Calculated properties

Compound & Symmetry & Theory & Remark & Result \\
\hline
ZnIn$_{14}$TcO$_{24}$ & P-1, #2 & r²SCAN & the magnetic order is undecided & net magnetic moment μ 0.07 Bohr magnetons per atom \\
TaPd3Au4 & P4mm & r²SCAN & - & formation energy -0.19 eV/atom \\
CsPtGa$_4$Ge$_2$ & P4/mmm, #123 & r2SCAN+rVV10 & - & elastic shear modulus 21 GPa; Young modulus 53 GPa \\
KMoO$_3$(OH) & P2$_1$2$_1$2$_1$, #19 & r²SCAN & - & formation energy -1.95 eV/atom \\
Nb$_6$AgTe & Cmcm, #63 & r²SCAN & - & ρ$_{calc}$ 8.27 g/cm3; cohesive energy per atom 5.52 eV/atom; electronic density of states at the Fermi level N(E$_F$) 0.784 per eV per atom \\
Ca$_3$YbLu$_2$Nb$_2$O$_{12}$ & P1, #1 & r²SCAN & - & elastic shear modulus 86 GPa; Young modulus 219 GPa \\
Zn$_2$GaSbN$_4$ & P-3m1, #164 & r2SCAN+rVV10 & - & cell volume per atom 11.2 Å3/atom \\
(001)-oriented Ta$_4$GaPb$_2$ surface & I4/mmm, #139 & r²SCAN & - & vacuum work function 4.18 eV \\